DFT results

* acetylacetone (enol) adsorbed on fluorinated monoclinic HfO2(001), with 7.6 bridging F per nm², molecular adsorbate, areal density 0.95 nm⁻²: RPBE-D3//r²SCAN+rVV10 (remark: not checked against measurements; one of several forms of this termination; the surface is metastable, as it has a lower form) adsorption energy E_ads (negative = exothermic) -1.13 eV
* CF/fluorinated α-Al₂O₃(0001) (15.3 bridging F nm⁻²), molecular adsorbate, areal density 0.73 nm⁻²: rev-vdW-DF2//r²SCAN+rVV10 (remark: not checked against measurements; at best metastable, as a reacted form is lower in r2SCAN+rVV10) adsorption energy E_ads (negative = exothermic) -0.11 eV
* O/m-ZrO₂(1̄11) (bare surface), adsorbate loading of 0.75 per nm²: RPA@PBEsol//r²SCAN+rVV10 (remark: not checked against measurements) adsorption energy E_ads (negative = exothermic) -2.38 eV
* SiH₃(NiPr₂)/α-quartz SiO₂(0001), geminal silanol density 9.7 nm⁻², molecular adsorbate, areal density 0.70 nm⁻²: HSE06-D3//r²SCAN+rVV10 (remark: the same calculation in r2SCAN+rVV10 missed its lab check) adsorption energy E_ads (negative = exothermic) -0.66 eV
* Zn(C₂H₅)(hfac)(ads) on Ru(0001), hfac: hexafluoroacetylacetonate: optB88-vdW//rev-vdW-DF2 (remark: the same calculation in rev-vdW-DF2 missed its lab check) E_ads (negative if bound) -2.99 eV, formation energy w.r.t. Zn(s) + CH₄(g) + H₂O(g) + HF(g) + H₂(g) 7.96 eV
* CH₃ on the Si(100)-(2×1):Cl surface, one Cl on every dimer atom, molecular adsorbate, areal density 0.85 nm⁻²: rev-vdW-DF2//r²SCAN+rVV10 (remark: not checked against measurements; a bond of the surface opens) adsorption energy E_ads (negative = exothermic) -0.93 eV
* C6H6 adsorbed on Mo(110) precovered with 10.7 O per nm², 1.12 nm² cell: rev-vdW-DF2 (remark: this method missed its lab check on clean surfaces; the layer rearranges into a higher form than its reference, and a lower one may exist; the layer has a lower arrangement that the search missed) E_ads (negative if bound) -1.66 eV, coverage-induced change in adsorption energy from the clean surface (positive if weaker) 0.86 eV
* SiH3(NMe2) adsorbed on amorphous Si3N4 with 4.3 NH2 and 4.3 NH per nm², molecular adsorbate, areal density 0.86 nm⁻²: HSE06-D3//r²SCAN+rVV10 (remark: not checked against measurements; one small patch, and a learned potential made the glass; the surface is metastable, as it has a lower form) adsorption energy E_ads (negative = exothermic) -0.73 eV
* SiMe3(NEt2) adsorbed on bare monoclinic WO3(001), molecular adsorbate, areal density 0.92 nm⁻²: r²SCAN+rVV10 (remark: not checked against measurements; the gap nearly closes, so it's sensitive to the cell and method; at best metastable, as a reacted form is lower in r2SCAN+rVV10) adsorption energy E_ads (negative = exothermic) -1.07 eV
* WCl₅ on O-terminated TiN(111), with a full O layer occupying the next N layer's sites, molecular adsorbate, areal density 1.08 nm⁻²: vdW-DF2 (remark: not checked against measurements; an idealized termination; at best metastable, as a reacted form is lower in r2SCAN+rVV10) adsorption energy E_ads (negative = exothermic) -0.47 eV
* H2S adsorbed on bare rutile TiO2(110), coverage 0.87 per nm², intact: RPBE-D3//r²SCAN+rVV10 (remark: not checked against measurements; depends on the slab's thickness) adsorption energy E_ads (negative = exothermic) -0.68 eV
* SiH2I2 adsorbed on Si-terminated CoSi2(111) precovered with 4.0 (Cp) per nm², A = 1.49 nm²: r²SCAN+rVV10//rev-vdW-DF2 (remark: the same calculation in rev-vdW-DF2 missed its lab check on clean surfaces) E_ads (negative if bound) -0.58 eV
* acetic acid adsorbed on bare amorphous InGaZnO4, molecular adsorbate, areal density 0.86 nm⁻²: r²SCAN+rVV10 (remark: not checked against measurements; one small patch, and a learned potential made the glass; at best metastable, as a reacted form is lower in r2SCAN+rVV10) adsorption energy E_ads (negative = exothermic) -1.77 eV